[r2SCAN + T-matrix and Boltzmann transport] 3C-SiC (space group F4̄3m), substitutional indium on the carbon site, defect density 1e20 cm-3, +2 charge state, 3 unpaired spins, electron-phonon scattering not included (remark: this method missed its lab check on dopants that give free carriers; leaves out scattering by the defect's spin or reorientation; may not be converged in the phonon mesh): phonon thermal conductivity at 300 K with the defect's mass mismatch but unchanged force constants = 197 W/(m·K)